Task: estimate the HSE06 result for TaNb7AlGaGe2 (P1).
Answer: E_f -0.41 eV/atom

Task: estimate the LDA result for lithium niobate-type MgTiO3.
Answer: computed direct band gap 3.595 eV
When MgTiO3 (geikielite, R-3) is measured, the band gap is 3.7 eV.

Q: What does PBEsol give for Ca2Li2SeTeF2 (P4mm)?
A: The E_f is -2.34 eV/atom.

Q: What does PBEsol give for MgYAlPb2 (P3m1)?
A: The elastic constant C33 is 83.56 GPa, the elastic constant C44 is 28.46 GPa, the Voigt-Reuss-Hill Poisson ratio ν_VRH is 0.293, the isotropic aggregate VP is 3.521 km s⁻¹, the polycrystalline transverse sound velocity is 1.904 km s⁻¹ and the elastic Debye temperature θD is 211.7 K.

Task: estimate the r2SCAN result for Na2H2ClF3 (Pm) (+4.5% biaxial strain in the (001) plane) (remark: without LO-TO splitting).
Answer: highest-frequency Γ mode without LO–TO splitting 2240 cm^-1

Q: What does r2SCAN give for calcium oxide (CaO2) (Pna2_1)?
A: The maximum distance from Ca to its first-shell neighbors is 2.448 angstrom.

Task: estimate the EAM (force field) result for AgPtCuAl intermetallic (Pmmm) (remark: doubtful: it relaxed to a cell whose proportions differ from the given one's by over 8%).
Answer: wavenumber of the lowest-lying optical phonon at the Brillouin zone centre (negative if imaginary) 106.7 cm^-1

Q: What does r2SCAN give for L12-ordered CoPd3?
A: The wavenumber of the lowest-lying optical phonon at the Brillouin zone centre (negative if imaginary) is 141.4 cm^-1.